Calculated properties

octafluorocyclobutane adsorbed on Si(100)-(2×1), with one NH2 and one H on each dimer, and every NH2 on the same side of the row (non-dissociative adsorption, θ = 0.85 nm⁻²) was studied in ωB97M-V//r2SCAN+rVV10 (remark: not checked against measurements), where its E_slab+ads − E_slab − E_ads,free equals -0.36 eV.

Au replacing Zn (Au_Zn) in ordered Mg0.125Zn0.875Se (space group F-43m) (chemically ordered alloy, 4b site, 4 Se neighbors, mean bond length 2.47 Å) was studied in r2SCAN with HSE06 band edges (remark: a further charge may be stable; this method missed its lab check), where its maximum stable charge state equals 0.00 e and its lowest value of q among the stable charge states equals -1 e.

An O atom (bonded to 2 Hf at 1.93 to 1.96 Å with an angle of 139°; 3.7 Å from the defect's centre; 6.6 Å into the amorphous HfO2 from the other interface) at an O vacancy (charge 0; 6.2 Å into the amorphous HfO2 from the interface) in a stack of HfO2 (amorphous) on WS2 (monolayer) was studied in HSE06 on HSE06+D3(BJ) geometries (remark: one small model of the interface), where its IAO partial charge on O in the ground state equals -0.73 e.

Within ωB97M-V/C-PCM//B3LYP-D4, the NH3-promoted aqueous-phase hydrolysis of the Sn-O linkage in the Sn(OH)3-OSn(OH)3 cluster representing SnO2 (hydrolysis in 1 M etchant with 3 extra explicit solvent waters) (remark: this method missed its lab check; the change with temperature is unreliable; the metal has fewer neighbors than in many solids, so may react far more easily than its film; the metal may hold too few waters; ωB97M-V's barriers on metals are below measured ones; forms with a further bridge, which can be much lower, were left out) is found to have a common logarithm of the transition-state theory (TST) rate per bond per second in 1 molar etchant at 80 °C of 6.1.

The reaction In-O + NH3 → In-NH2 + H-O of one molecule with one In-O bond in amorphous InGaZnO4 (at one 2.14 Å bond picked as typical, with the attacked In bonded to 6 O, and the leaving O to 1 Ga and 2 In at angles of 120° and 131° to the bond) was studied in rev-vdW-DF2 on r2SCAN+rVV10 geometries (remark: barely checked against measurements; a learned potential made the glass; other bonds change too; probably about 0.2 eV too low, to judge by coupled cluster on molecules; the search is unsure in glasses with a metal), where its E(TS) − E(free molecule) − E(empty glass) equals 2.32 eV and its barrier height from the molecule's lowest-energy configuration adjacent to the bond equals 0.41 eV.

Within DFT (r2SCAN), a Zn atom (neighbours O at 1.92, 1.94 and 2.02 Å; H at 1.62 Å; nearest metal Zn at 2.61 Å; 1.62 Å from the defect) at interstitial H (charge -1; as H on metal; nearest metals Zn at 1.6 Å, Zn at 1.7 Å, In at 2.9 Å, In at 3.3 Å and Zn at 3.6 Å) in amorphous In-Zn oxide (In:Zn = 2:1) (remark: such values missed their lab check; a learned potential made the glass; usually not the lowest form at this charge; includes a lasting rearrangement of the glass) is found to have a C_Q(⁶⁷Zn) of 13.6 MHz and an electric field gradient asymmetry parameter of 0.39.

Within DD-PBE0 on r2SCAN geometries, amorphous Al2O3 with one added Pt atom (charge state q = 0, arithmetic mean over cells) (remark: not checked against measurements; a learned potential made the glass) is found to have a diffusion barrier for 10 Å of travel starting at the global-minimum site of 3.19 eV.

One impact of a neutral 25 eV H atom on CH3-functionalized amorphous SiO2 (4.1 Si-CH3 per nm²) (perpendicular incidence, path missing H (1.2 Å above the top) by 0.98 Å and H (1.4 Å above the top) by 1.54 Å, slab temperature 0 K, depth origin at the host's highest atom, increasing downward) was studied in r2SCAN molecular dynamics (remark: one trajectory, not a mean; a learned potential made the glass), where its slab KE at t = 0.1 fs equals 0.00 eV, its slab KE at t = 1 fs equals 0.00 eV, its slab KE at t = 2 fs equals 0.00 eV, its slab KE at t = 2.9 fs equals 0.00 eV, its slab KE at t = 3.8 fs equals 0.01 eV and its slab KE at t = 4.7 fs equals 0.03 eV.

Within rev-vdW-DF2//r2SCAN+rVV10, the ligand transfer F* + NbCl5 → Cl* + NbFCl4, which hands Cl to a top Al atom (originally bonded to 5 F) on α-AlF3(01-12) (CN = 5 site) (cell area 1.92 nm²) (remark: not checked against measurements; the ligand ends on another atom) is found to have a ΔE (most strongly bound state found → separated products) of 1.83 eV.

A Rh interstitial (Rh_i) in 4H-SiC (4H polytype, charge 0, spin 1/2, about C1 symmetry, nucleus: Si with 4 C at 1.78 to 1.89 Å, 5.3 Å from the atom with the most spin) was studied in r2SCAN on HSE06 geometries, where its local spin population from Voronoi analysis equals 0.011 electrons.

A surface O atom (bonded to H and Al; accepting an H bond from O, donating an H bond to O; level with the adsorbate-free surface's top heavy atom) beside intact adsorbed H2O on OH/H2O-terminated AlN(0001) (3:1, one adsorbate on each top Al atom) (surface coverage 1.00 nm⁻²) was studied in HSE06 ΔSCF on r2SCAN+rVV10 geometries (remark: its lab check passed, but had no case like this; the slab has an unscreened polarization field; the surface is metastable, as it has a lower form; the slab's own field lowers the top's lines by roughly 0.55 eV against the substrate's), where its EB(O 1s) (adsorbate-free surface E_vac = 0, calibrated to one experimental line) equals 536.48 eV.

An In atom (bonded to 6 O; 3.81 Å from the defect) at interstitial H (charge -1; as H on metal; nearest metals Zn at 1.7 Å, In at 1.8 Å, Zn at 2.8 Å, Ga at 3.1 Å and In at 3.2 Å) in a-InGaZnO (In:Ga:Zn = 3:1:1) was studied in DFT (r2SCAN) (remark: not checked against measurements; a learned potential made the glass; usually not the lowest form at this charge; without the cell's charged background, about 0.2 eV higher per unit of positive charge; with the core hole its sign may differ), where its ΔEB(In 1s, initial state) with respect to the pristine-film In average equals 0.00 eV and its initial-state In 1s core-level binding energy shift relative to the same atom in the defect-free structure equals 0.08 eV.